With transition-state theory on HSE06-D3(BJ)//r2SCAN+rVV10, we obtain for the etch step (*O)3Si(NH2) + H2O(g) → (*O)2Si(NH2)(OH) + *OH (H2O breaking the Si-O back bond) on α-cristobalite SiO2(101) with 4.9 single silanols per nm² (1.63 nm² cell) (remark: r2SCAN+rVV10 missed its lab check on barriers) a log10 of the rate of crossing the barrier in s⁻¹ (from the gas at 1 Torr, per free site, 25 °C) of -18.3, a log10 of the rate of crossing the barrier in s⁻¹ (from the gas at 1 Torr, per free site, 250 °C) of -9.8, a log10 of the rate of crossing the barrier in s⁻¹ (from the gas at 1 Torr, per free site, 600 °C) of -5.2, a log10 of the rate constant of crossing the barrier in s⁻¹ (from the adsorbed state, 25 °C) of -16.2, a log10 of the rate constant of crossing the barrier in s⁻¹ (from the adsorbed state, 250 °C) of -4.2 and a log10 of the rate constant of crossing the barrier in s⁻¹ (from the adsorbed state, 600 °C) of 2.2.

With PBEsol at r2SCAN's lattice, we obtain for Hᵢ in monoclinic ZnGaInO₄ in P2/m (Ga and Zn ordered in rows, charge +1, C1 but nearly Cs symmetry, local vibrational mode: the highest of 3, mainly a stretch of O-H) a harmonic wavenumber of 3427 cm-1.

Calculations on the band of the bend of OH bonded to two Hf (the highest in wavenumber of 4 such; one mode per cell) at the reacting site after the step O-H* + SiMe3(NMe2) → O-SiMe3* + HNMe2 on hydroxylated m-HfO₂(-111) (2.3 terminal OH and 2.3 μ-OH per nm²) (cell covering 1.3 square nanometres) with r2SCAN+rVV10 (remark: such values missed their lab check in r2SCAN+rVV10; the product may have lower forms) yield a harmonic wavenumber of 1054 cm-1 and a harmonic wavenumber with D in place of H of 765 cm-1.

Calculations on the (N(Si)–Oᵢ) defect complex in Si-I (charge 0, spin 1/2, about C1 symmetry, nucleus: Si with 4 Si at 2.35 to 2.36 Å, 3.74 Å from the atom with the most spin) with PBEsol on HSE06 geometries yield a net spin on the atom (in its Voronoi cell) of 0.036 electrons.

With rev-vdW-DF2, we obtain for BMe3 adsorbed on Ru(0001), with a quarter layer of O in hcp hollows (2×2) (coverage 0.99 per nm², intact) (remark: not checked against measurements) an adsorption energy (negative if bound) of -0.63 eV.